Computed values

Crystal & System & Theory & Remark & Isotropic hyperfine interaction with the ²⁹Si nucleus [MHz] & Anisotropic part b of the silicon-29 hyperfine interaction (where A∥ = a + 2b) [MHz] \\
\hline
Si & complex formed by interstitial Fe and a Zn substitutional, charge -1, spin 3/2, about C3v symmetry, nucleus: Si with 3 Si at 2.34 to 2.37 Å, 1 Zn at 2.42 Å and 1 Fe at 2.65 Å, 2.65 Å from the atom with the most spin, mean of 3 alike & r2SCAN on HSE06 geometries & the isotropic part lacks core polarization & -15.4 & -2.15 \\